First-principles data

formula, space group, system, functional, E_vac − E_VBM [eV]
indium nitride (InN), -, "(11-20) facet, d_slab = 7.1 Å", DFT (r2SCAN), 5.5
tetragonal YTeF, P4/nmm, "(100) facet, d_slab = 10.1 Å", DFT (LDA), 4.6